Calculated properties

- HgZn3S2Se2 (Cm), uniaxially strained by -0.75% along [100]: r2SCAN meta-GGA V/N 23 Å3/atom